Computed values

P4/mmm FeNi(001) on I4/mmm Ba2ZnN2(001)
functional: r2SCAN+rVV10
remark: this method failed a lab check: work of separation
work of separation: 0.98 J/m²

Cmce P(010)/R-3c InF3(0001) interface
functional: r2SCAN+rVV10
work of separation: 0.08 J/m²
shortest distance across: 2.65 Å
interface dipole: -0.98 eV

P-6m2 NbN(10-10)/F-43m GaP(110) interface
functional: r2SCAN+rVV10
remark: this method failed a lab check: work of separation
work of separation: 0.76 J/m²

P42/nmc Nb4O5(100)/F-43m GaP(110) interface
functional: r2SCAN+rVV10
remark: this method failed a lab check: work of separation
work of separation: 2.04 J/m²